Computed values

formula	case	method	remark	first-neighbour distance of the Mo atom [Å]
excess Mo atom in non-crystalline Sc2O3	q = 0, average of the lowest-energy sites of the cells	r2SCAN	this method missed its lab check; a learned potential made the glass	2.05
an extra Mo atom in amorphous As2Se3	charge +5, mean over cells' lowest sites	r2SCAN	this method missed its lab check; a learned potential made the glass; the guest binds to a flaw of the glass in some cells	2.38